When MgNi2O4 [I41/a] (ferromagnetically ordered) is calculated with DFT (LDA), the mean density of states in a window of roughly ±0.4 eV centred on EF is 0.398 states/eV per atom, the spin polarization near EF is 64.49 % and the highest spin magnetic moment among all atomic sites is 0.715 μB. When Al2Ga2N2PAs [Pm] is calculated with WC, the mean density of states in a window of roughly ±0.4 eV centred on EF is 0.094 states/eV per atom. When LaY5Sb6 [C2/m] is calculated with DFT (PBEsol), the mean density of states in a window of roughly ±0.4 eV centred on EF is 0.177 states/eV per atom. When Mn3Se4 [P63/m] (non-spin-polarized) is calculated with DFT (r2SCAN), the mean density of states in a window of roughly ±0.4 eV centred on EF is 0.928 states/eV per atom and the energy relative to the FM-initialized state is 1558 meV per Mn atom. We ran DFT (LDA) on Nb10Ga7 [P-31m] and found that its mean density of states in a window of roughly ±0.4 eV centred on EF is 0.531 states/eV per atom. We ran DFT (r2SCAN) on Ba3PdO4 [R-3c] and found that its mean density of states in a window of roughly ±0.4 eV centred on EF is 0.688 states/eV per atom. We ran DFT (r2SCAN) on Sr3Ta2HfO9 [P-3m1] and found that its mean density of states in a window of roughly ±0.4 eV centred on EF is 0.212 states/eV per atom, its VRH shear modulus G is 87.93 GPa, its aggregate Young's modulus Y (VRH) is 228.7 GPa, its elastic modulus C11 is 300.8 GPa, its elastic modulus C12 is 123.1 GPa and its elastic modulus C13 is 148.8 GPa. When Pd3NiAu2 [P4/mmm] (spins ferromagnetic) is calculated with PBEsol+SOC, the mean density of states in a window of roughly ±0.4 eV centred on EF is 1.038 states/eV per atom, the highest spin magnetic moment among all atomic sites is 0.828 μB and the largest absolute orbital contribution to an atom's magnetic moment is 0.100 μB. We ran SOGGA11 on V2Nb2S5Se3 [Pm] (spins ferromagnetic) and found that its mean density of states in a window of roughly ±0.4 eV centred on EF is 0.618 states/eV per atom, its spin polarization near EF is 4.22 % and its highest spin magnetic moment among all atomic sites is 0.473 μB. We ran hybrid DFT (HSE06) on Ti6CrNi5 [Cmmm] and found that its mean density of states in a window of roughly ±0.4 eV centred on EF is 0.614 states/eV per atom. When CrTa4NbB6 [P2/m] is calculated with HSE12s, the mean density of states in a window of roughly ±0.4 eV centred on EF is 0.207 states/eV per atom. When NiWS4 [P2/c] is calculated with MS0, the mean density of states in a window of roughly ±0.4 eV centred on EF is 0.527 states/eV per atom. When ScCoSiC [Pmc21] is calculated with DFT (r2SCAN), the mean density of states in a window of roughly ±0.4 eV centred on EF is 0.533 states/eV per atom. We ran DFT (r2SCAN) on Mo4Ru6CoNi [Cm] (+1.5% uniaxial strain along [001], other dimensions held) and found that its mean density of states in a window of roughly ±0.4 eV centred on EF is 1.011 states/eV per atom, its strain energy per atom is 4.096 meV/atom and its axial stress under uniaxial loading (tensile positive) is 6.298 GPa. We ran hybrid DFT (HSE06) on CoAg [R-3m] (non-spin-polarized) and found that its mean density of states in a window of roughly ±0.4 eV centred on EF is 0.815 states/eV per atom. When Sr3RuS6 [R-3c] is calculated with r2SCAN-L, the mean density of states in a window of roughly ±0.4 eV centred on EF is 0.741 states/eV per atom. When YMn3Ga9 [C2/m] (+3% strain along [001], no Poisson relaxation) is calculated with hybrid DFT (HSE06), the mean density of states in a window of roughly ±0.4 eV centred on EF is 0.322 states/eV per atom, the spin polarization near EF is -23.89 % and the highest spin magnetic moment among all atomic sites is 3.643 μB. We ran SCAN on MoReSe4 [P21/m] and found that its mean density of states in a window of roughly ±0.4 eV centred on EF is 0.296 states/eV per atom. We ran DFT (PBEsol) on Pt10AlGaAs2 [I4/mmm] and found that its mean density of states in a window of roughly ±0.4 eV centred on EF is 0.224 states/eV per atom, its VRH shear modulus G is 72.94 GPa, its aggregate Young's modulus Y (VRH) is 197.6 GPa, its elastic modulus C11 is 365.8 GPa, its elastic modulus C12 is 133.2 GPa and its elastic modulus C13 is 189.3 GPa. We ran DFT (PBEsol) on Nb3Co8Pt [P3m1] (at p = 12 GPa) (remark: doubtful: the average over energy may be far from the value at the Fermi level itself, and can even change the other way) and found that its mean density of states in a window of roughly ±0.4 eV centred on EF is 1.248 states/eV per atom and its spin polarization near EF is -4.91 %. When Sn2As3O10 [Cm] (using the Sn2P3O10 cell parameters) is calculated with hybrid DFT (HSE06), the mean density of states in a window of roughly ±0.4 eV centred on EF is 0.151 states/eV per atom. We ran N12 on PdAg3Au3In5 [P3m1] and found that its mean density of states in a window of roughly ±0.4 eV centred on EF is 0.382 states/eV per atom. When In8B2AsPSb8 [C222] is calculated with PBEsol+D3(BJ), the mean density of states in a window of roughly ±0.4 eV centred on EF is 0.119 states/eV per atom. We ran HISS on Zr3TaV8 [R3m] and found that its mean density of states in a window of roughly ±0.4 eV centred on EF is 1.322 states/eV per atom.